Computed values

W substituting for S beside an empty S site in the other S sublayer of an unsupported 2H-WS2 monolayer / rev-vdW-DF2 / most stable charge with Fermi level in mid gap 0.00 e